First-principles data

single adatom of Cu on the Mo(110) substrate capped with one pseudomorphic Ru layer; r2SCAN+rVV10 (remark: this method missed its lab check on metal adatoms; the added element's arrangement is assumed); atomic adsorption energy with respect to the isolated atom (negative means binding): -3.654 eV
an isolated pair of neutral Sr and Ta atoms, lowest electronic state found, positive if the Ta end is positive; scalar-relativistic r2SCAN; dipole moment μ at an interatomic distance of 0.35 Å: -2.23 D; dipole moment μ at an interatomic distance of 0.4 Å: -0.26 D; dipole moment μ at an interatomic distance of 0.45 Å: 2.20 D; dipole moment μ at an interatomic distance of 0.5 Å: -1.60 D; dipole moment μ at an interatomic distance of 0.6 Å: -2.35 D; dipole moment μ at an interatomic distance of 0.7 Å: -2.03 D
amorphous In-Zn-O with In:Zn = 1:3, In atom (bonded to 6 O; 2.92 Å from the defect) at interstitial H (charge -1; as H on metal; nearest metals Zn at 1.6 Å, Zn at 1.9 Å, In at 2.9 Å, Zn at 3.0 Å and Zn at 3.0 Å); r²SCAN (remark: such values missed their lab check, which had only other elements; a learned potential made the glass; usually not the lowest form at this charge); ¹¹⁵In nuclear quadrupole coupling constant (C_Q): -229 MHz; quadrupole asymmetry parameter η: 0.80
amorphous InGaZnO_x (In/Ga/Zn molar ratio 1/3/2), O atom (bonded to 2 In and 1 Ga; 3.81 Å from the defect) at an O vacancy (charge 0; the missing O was bonded to 3 In and 1 Ga; nearest metals Ga at 1.7 Å, In at 2.2 Å, In at 2.5 Å, In at 2.6 Å and Zn at 3.1 Å); r²SCAN (remark: not checked against measurements; a learned potential made the glass; with the core hole its sign may differ); initial-state O 1s core-level binding energy shift relative to the O average in the defect-free film: 0.02 eV; O 1s BE shift (initial state only, same atom, defective minus pristine): 0.04 eV
amorphous Ga-Zn-O with Ga:Zn = 1:1, O atom (bonded to 3 Ga at 1.86 to 1.89 Å), pristine, quenched model 1; r2SCAN with semicore states (remark: such values missed their lab check; a learned potential made the glass); electric quadrupole coupling constant C_Q of the O-17 nucleus: 5.42 MHz
gas-phase reaction AlH2Cl → AlH + HCl; ωB97M(2)//PBE0-D3(BJ) (remark: not checked against measurements); ΔH_298K for the reaction: 271.7 kJ/mol
AlMe2Cl on the 2×1-reconstructed Si(100) surface, F-terminated with one F on each dimer atom, adsorbed without dissociation, 0.85/nm²; HSE06-D3//r2SCAN+rVV10 (remark: not checked against measurements; at best metastable, as a reacted form is lower in r2SCAN+rVV10); adsorption energy relative to half a free dimethylaluminium chloride molecule, [AlMe2Cl]2: -0.22 eV
short-circuited metal-insulator-metal stack (metal: Pt(111), insulator: wurtzite Al<sub>0.67</sub>Sc<sub>0.33</sub>N(0001)), 8 cation planes thick, ordered alloy with zigzag chains of the rarer cation, at -2% biaxial strain, fcc Pt strained to fit the film, abrupt single-domain model, planes counted from the interface that the polarization points away from; r2SCAN+rVV10 (remark: not checked against measurements); average cation Bader charge in cation layer 1: 2.22 e; average cation Bader charge in cation layer 2: 2.22 e; average cation Bader charge in cation layer 3: 2.22 e; average cation Bader charge in cation layer 4: 2.22 e; average cation Bader charge in cation layer 5: 2.22 e; average cation Bader charge in cation layer 6: 2.22 e